First-principles data

[r2SCAN+rVV10] hydroxylated monoclinic HfO2(-111), with 2.3 terminal OH and 2.3 bridging OH per nm², reaction O-H* + SiH3Cl → O-SiH3* + HCl (first ligand exchange), 1.31 nm² cell (remark: other bonds change too): length of the new Si-O bond in the product = 1.64 Å
[PBEsol ΔSCF on r2SCAN+rVV10 geometries] α-cristobalite SiO2(101) with 4.9 single silanols per nm², surface O atom (bonded to Si, and to Sn of the adsorbate; 0.3 Å below the adsorbate-free surface's top heavy atom) beside the adsorbed product of the step O-SnMe(NMe2)2* + O3 → O-Sn(NMe2)2(OOOMe)* (earlier: SnMe(NMe2)3 binds at O-H and loses NMe2 as HNMe2), coverage 0.61 per nm² (remark: its lab check passed, but had no case like this; the product may have lower forms): core-level O 1s binding energy (from the vacuum level of the adsorbate-free surface, calibrated to one measured line) = 537.11 eV, core-level O 1s binding-energy shift (relative to the substrate's own line) = -0.83 eV